compound	case	functional	remark	result
AlHCl$_{2}$(ads) → AlHCl(ads) + Cl(ads) on Al/Cu-terminated η2-CuAl(001) in the b < c < a axis setting	-	rev-vdW-DF2	this method puts whole depositions too far uphill	reaction energy with each species adsorbed separately 0.07 eV
bare Si0.5Ge0.5(100), with buckled dimers (p(2×2))	etch step (*Ge)(*Si)(*SiI)GeI → (*Ge)(*Si)GeI2 + *Si (I moving from its neighbour; once the site has reacted with 1 I2), 1.22 nm² cell	rev-vdW-DF2//r²SCAN+rVV10	not checked against measurements; one random arrangement of the alloy; other bonds change too; the product isn't quite the equation's	reaction energy 0.31 eV